A lithium–fluorine defect pair (Li$_{\mathrm{Ga}}$–F$_{\mathrm{O}}$) in beta-gallium sesquioxide [C2/m, No. 12] (charge +1, spin 1, on the Ga site with 4 O at a mean 1.84 Å and the O site with 3 Ga at a mean 1.91 Å, about Cs symmetry, nucleus: Ga with 4 O at 1.83 to 1.86 Å, 3.27 Å from the atom with the most spin) was studied in r2SCAN on HSE06 geometries (remark: the sign means little, as η is near 1), where its ⁶⁹Ga quadrupole coupling constant equals -16.2 MHz.
Within DD-PBE0 on HSE06 geometries, a lithium–iron defect pair (Li$_{\mathrm{i}}$–Fe$_{\mathrm{Ga}}$) in wurtzite gallium mononitride [P6$_{3}$mc, No. 186] (charge +1, spin 5/2, about Cs symmetry, nucleus: Ga with 4 N at 1.94 to 1.95 Å, 3.19 Å from the atom with the most spin) is found to have a ⁶⁹Ga quadrupole coupling constant of -1.30 MHz and an atomic spin population (Voronoi partitioning) of 0.010 electrons.
A vacancy–gallium defect pair (V$_{\mathrm{O}}$–Ga$_{\mathrm{Al}}$) in θ-aluminum(III) oxide (charge +1, spin 1/2, on the Al site with 4 O at a mean 1.77 Å and the O site with 3 Al at a mean 1.83 Å, about Cs symmetry, nucleus: Ga with 3 O at 1.83 to 1.87 Å, part of the defect and with the most spin) was studied in PBEsol on HSE06 geometries (remark: this charge is never the stable one), where its ⁶⁹Ga quadrupole coupling constant equals 17.6 MHz and its atomic spin population (Voronoi partitioning) equals 0.444 electrons.